First-principles data

* ScInN2 (P3m1): DFT-PBEsol static k value 13.0